First-principles data

formula	symmetry	system	theory	remark	surface energy [J/m²]	lab value
Ti2CuAl	Pmmm	(110) surface, 7.0 Å film	PET-OMAD-S (machine-learned potential)	-	1.79	-
MnTiSb2	P-3m1	(11-20) surface, 8.0 Å film	GGA-PBEsol	doubtful: it includes the strain energy of another functional's geometry	1.18	-
Zn4CdS4Te	R3m	(11-20) slab, 6.0 Å film	PBE+D3(BJ)	doubtful: it includes the strain energy of another functional's geometry	0.57	-
IrRu	C2/m	(100) slab, 13.2 Å film	r²SCAN	doubtful: it includes the strain energy of another functional's geometry	2.57	-
Ge2STe	Cm	(010) slab, 16.1 Å film	SevenNet-0 (machine-learned potential)	-	0.18	-
SnAu2Te3	Imm2	(100) slab, 9.1 Å film	GGA-PBEsol	-	0.27	-
ZrHfCN	R3m	(11-20) slab, 4.9 Å film	GGA-PBEsol	-	3.50	-
AlZnSc2	Fm-3m	(110) slab, 9.4 Å film	LDA (VWN)	doubtful: it includes the strain energy of another functional's geometry	1.57	-
AlGaPSb	R3m	(11-20) slab, 4.1 Å film	SevenNet-l3i5 (machine-learned potential)	-	0.41	-
InRbS2	I-42d	(110) slab, 10.4 Å film	vdW-DF-C09	doubtful: it includes the strain energy of another functional's geometry	0.51	-
Zn2PdPt	Pmmm	(110) slab, 4.4 Å film	GGA-PBE	doubtful: it includes the strain energy of another functional's geometry	1.11	-
V2LiNaO6	C2/c	(001) slab, 8.0 Å film	PET-OMat-S (machine-learned potential)	-	0.35	-
CoAl	P-6m2	(11-20) slab, 5.4 Å film	MEAM (force field)	-	1.97	-
cassiterite (SnO2)	-	(110) slab, 13.5 Å film	MACE-MPA-0+D3(BJ) (machine-learned potential)	-	1.36	-
rock salt YSb	-	(001) slab, 9.2 Å film	revPBE	doubtful: it includes the strain energy of another functional's geometry	0.49	-
thortveitite (Sc2Si2O7)	-	(110) slab, 10.1 Å film	DFT-LDA	-	1.16	-
MgCdSSe	P3m1	(11-20) slab, 8.3 Å film	MACE-MPA-0 (machine-learned potential)	-	0.35	-
Co4Ru3	C2/m	(100) slab, 8.2 Å film	PET-OMat-S (machine-learned potential)	-	2.43	-
Ti2ZrN3	Immm	(001) slab, 13.9 Å film	MACE-MPA-0 (machine-learned potential)	-	2.69	-
LuScSbBi	R3m	(11-20) slab, 4.3 Å film	GGA-PBE	-	0.78	-
FeSi-type MnSi	-	(001) slab, 9.0 Å film	GGA-PBEsol	doubtful: it includes the strain energy of another functional's geometry	2.54	-
LiF	-	(001) slab, 17.6 Å film	GGA-PBE	doubtful: it includes the strain energy of another functional's geometry	0.17	LiF (Fm-3m): surface energy = 0.34 J/m² (experimental)
hcp Pd	P63/mmc	(0001) surface, 11.4 Å film	PET-OMAD-S (machine-learned potential)	-	1.46	Pd (fcc, Fm-3m): mean surface energy = 2.1 J/m²
L12 AlNi3	-	(111) slab, 4.1 Å film	GGA-PBEsol	-	2.22	-